## Mo-on-Mo(321) thermal ALD with a Mo(C5H5)(allyl)(CO)2 dose ahead of each O$_{3}$ dose, doses: 10 Pa for 2 s then 100 Pa for 10 s, with 5 s purges
a mean-field microkinetic model on rev-vdW-DF2 (worse than guessing on published processes) results
remark: this model missed its lab check; every site acts as a step edge in the model; the precursor already loosens a ligand as it lands; the model has no sink for the precursor's carbon, so any that stays limits growth; saturation is unsure, as dense layers rebuild the surface; by-products leave only because the model's crowding weakens their binding; self-limited growth, with solid MoO2 favoured
net Mo growth per cycle (200 °C): 2.6 atoms/nm²